Calculated properties

Compound; Space group; Case; Theory; Nearest-neighbour Gd–Sb distance, charge state 0 [Å]; Gd displacement from the ideal lattice site, charge state 0 [Å]
ordered Ga0.5Al0.5Sb; No. 115; Gd atom occupying a Ga lattice site (Gd_{Ga}), atomically ordered alloy; DD-RSH-CAM; 2.94; 0.10